Calculated properties

1. monoclinic ordered Zr0.5Ti0.5S2 (space group P2/m, no. 10), -3% (100) biaxial strain: M08-SO calculated E_g (direct) 3.241 eV